Simulation summary

With PBEsol, we obtain for Zr₄N₂SbS in P-6m2 a phonon-limited resistivity at 300 K of 25.9 μΩ cm.